Computed values

* orthorhombic Ca2SnO4 (Imma), vanadium substitutional on tin, 1 in every 4 substituted: r2SCAN net spin moment of the cell 1 μB, largest spin moment on one atom 0.853 μB
* Sc2CrH6 (Fm-3m), V substituting for Cr, 1 in 4: r2SCAN+SOC net spin moment of the cell 0.992 μB, largest spin moment on one atom 0.882 μB, largest orbital moment on one atom, in size 0.008 μB
* trigonal Na2TiF6 (P-31m), neutral sodium vacancy, periodic cell with 27 atoms: optB86b-vdW net spin moment of the cell 1 μB, largest spin moment on one atom 0.150 μB
* rhombohedral La3MoO6 (R-3), neutral molybdenum vacancy (site 1 of 2), periodic cell with 40 atoms: HSE06 (remark: not the ground state; doubtful: two programs disagree under PBEsol) net spin moment of the cell 6 μB
* tetragonal IrMnO4 (I41md), neutral oxygen self-interstitial, periodic cell with 24 atoms: r2SCAN+rVV10 net spin moment of the cell 0.000 μB, largest spin moment on one atom 2.525 μB
* monoclinic TiGeN2O (Cc), aluminum substitutional on germanium, 1 in every 6 substituted: PBEsol (remark: doubtful: the moment doesn't fit the electron count, so bands are partly filled on this k-mesh) net spin moment of the cell 0.778 μB, largest spin moment on one atom 0.097 μB
* tetragonal Zr3GeO8 (I-42m), erbium substitutional on zirconium (4-fold site), 1 in every 12 substituted: AM05+U (remark: doubtful) net spin moment of the cell 2.143 μB, largest spin moment on one atom 2.960 μB
* cubic CuSbSe (P213), manganese substitutional on copper, with 12.5% manganese: HSE06 net spin moment of the cell 2.642 μB, largest spin moment on one atom 3.518 μB
* trigonal ordered Cd0.875Hg0.125S (P3m1), neutral cadmium vacancy (site 4 of 7), periodic cell with 48 atoms: PBEsol+D3(BJ) (remark: doubtful: the moment doesn't fit the electron count, so bands are partly filled on this k-mesh) net spin moment of the cell 0.804 μB, largest spin moment on one atom 0.194 μB
* monoclinic MgZn3Sn2O8 (C2/m), neutral zinc vacancy (6-fold site), periodic cell with 28 atoms: r2SCAN+D3(BJ)-ATM net spin moment of the cell 2 μB, largest spin moment on one atom 0.238 μB
* cubic K3TeH (Pm-3m), bismuth substitutional on tellurium, 1 in every 8 substituted: TASK net spin moment of the cell 0.990 μB
* orthorhombic La2STe2 (Cmc21), bismuth substitutional on tellurium (10-fold site), 1 in every 12 substituted: r2SCAN+D3(BJ)-ATM net spin moment of the cell 1 μB, largest spin moment on one atom 0.427 μB
* Ba2LaTaO6 (C2/m), Sr substituting for La, 1 in 4: r2SCAN net spin moment of the cell 1 μB, largest spin moment on one atom 0.068 μB
* rhombohedral Na2TiTeO6 (R3), neutral tellurium vacancy, periodic cell with 40 atoms: PBEsol net spin moment of the cell 6 μB, largest spin moment on one atom 0.813 μB
* rhombohedral Li2PbF6 (R3), nickel substitutional on lithium (site 1 of 2), 1 in every 8 substituted: r2SCAN+rVV10 (remark: doubtful: the moment doesn't fit the electron count, so bands are partly filled on this k-mesh) net spin moment of the cell 2.481 μB, largest spin moment on one atom 1.742 μB
* Mn4AlSnC2 (P-6m2), neutral Al vacancy, 32-atom cell: r2SCAN (remark: not the ground state; doubtful) net spin moment of the cell 41.34 μB
* monoclinic I (P2/c), neutral iodine self-interstitial, periodic cell with 32 atoms: HSE06+D3(BJ) (remark: doubtful) net spin moment of the cell 1 μB
* cubic HfFe4Pt (F-43m), neutral platinum vacancy, periodic cell with 24 atoms: PBEsol (remark: doubtful) net spin moment of the cell 29.25 μB
* trigonal GeBi4Te7 (P-3m1), molybdenum substitutional on germanium, 1 in every 4 substituted: PBEsol (remark: doubtful: the moment doesn't fit the electron count, so bands are partly filled on this k-mesh) net spin moment of the cell 3.688 μB, largest spin moment on one atom 3.012 μB
* tetragonal FeRhSe2 (P-4m2), tellurium substitutional on selenium, with 6.25% tellurium: rVV10 (remark: doubtful: the cells may be in different spin or electronic states, so their differences needn't come from the stated change) net spin moment of the cell 0.054 μB
* trigonal Ca3Al3Si2TaO14 (P321), cadmium substitutional on aluminum, 1 in every 9 substituted: r2SCAN+rVV10 (remark: doubtful: the cell isn't fully relaxed) net spin moment of the cell 1 μB, largest spin moment on one atom 0.230 μB
* Zn2TiO4 (P4322), Ga substituting for Ti, 1 in 4: HSE06 (remark: doubtful) net spin moment of the cell 1 μB
* triclinic Bi2CN17 (P1), two solute atoms near each other: r2SCAN+D3(BJ) net spin moment of the cell 2 μB, largest spin moment on one atom 0.493 μB
* KNbO3 (P4mm), Co substituting for Nb, 16.7% Co: AM05 net spin moment of the cell 1.96 μB, largest spin moment on one atom 1.048 μB
* Ca2MnBr6, selenium substitutional on bromine (next to 2 Ca and 1 Mn) in a sheet, 1 in every 18 substituted: r2SCAN net spin moment of the cell 14 μB, largest spin moment on one atom 4.620 μB
* In7GaSe5S3 (P3m1), Sb substituting for S (site 3 of 3), 1 in 12: rVV10 (remark: doubtful: the moment doesn't fit the electron count, so bands are partly filled on this k-mesh) net spin moment of the cell 0.810 μB, largest spin moment on one atom 0.137 μB
* tetragonal Cs2AgF5 (P4/mmm), neutral fluorine vacancy (5-fold site), periodic cell with 32 atoms: vdW-DF2 (remark: doubtful: the moment doesn't fit the electron count, so bands are partly filled on this k-mesh) net spin moment of the cell 1.605 μB, largest spin moment on one atom 0.455 μB
* orthorhombic NaCaClBr2 (Cmcm), selenium substitutional on bromine, 1 in every 12 substituted: WC net spin moment of the cell 1 μB, largest spin moment on one atom 0.747 μB
* orthorhombic Fe2ZrO5 (Cmcm), neutral oxygen self-interstitial, periodic cell with 48 atoms: OFR2 net spin moment of the cell 0.000 μB, largest spin moment on one atom 3.929 μB
* monoclinic SrSnO3 (P21/m), neutral hydrogen interstitial, periodic cell with 30 atoms: r2SCAN net spin moment of the cell 1 μB, largest spin moment on one atom 0.185 μB
* ferroelectric LiTaO3 (R3c), Fe substituting for Li, 1 in 8: r2SCAN (remark: doubtful: the run may have ended in a false, metastable or unconverged electronic or spin state) net spin moment of the cell 3 μB, largest spin moment on one atom 3.309 μB
* LiLa2FeO6 (R-3), Ir substituting for Fe, 1 in 4: PBEsol+SOC (remark: not the ground state; doubtful: the moment doesn't fit the electron count, so bands are partly filled on this k-mesh) net spin moment of the cell 8.067 μB, largest spin moment on one atom 2.244 μB, largest orbital moment on one atom, in size 0.178 μB